HfZrGe4 in Amm2 | r²SCAN | ΔE$_{f}$: -0.55 eV/atom
Br2 O5 Sc2 Sr3 in I4/mmm, #139 | HSE06+D3 | ΔE$_{f}$: -3.23 eV/atom